Ca2Mg3Ag (space group P63/mmc) by r²SCAN => ε_2^inter(0.5 eV) 88, ε_2^inter(0.75 eV) 41, ε_2^inter(1 eV) 34, ε_2^inter(1.25 eV) 23, ε_2^inter(1.5 eV) 16, ε_2^inter(2 eV) 6.3
Ti3Mo3B4 (space group Amm2, no. 38) by r²SCAN => ε_2^inter(3 eV) 19, ε_2^inter(5 eV) 13
CaCu2AgAl2 (space group Cmmm, no. 65) by r²SCAN => ε_2^inter(0.5 eV) 47, ε_2^inter(0.75 eV) 45, ε_2^inter(1 eV) 30, ε_2^inter(1.25 eV) 24, ε_2^inter(1.5 eV) 16, ε_2^inter(2 eV) 11
BaCaPtSi3 (space group Fmmm, no. 69) by r²SCAN => ε_2^inter(0.5 eV) 42, ε_2^inter(0.75 eV) 26, ε_2^inter(1 eV) 15, ε_2^inter(1.25 eV) 11, ε_2^inter(1.5 eV) 12, ε_2^inter(2 eV) 11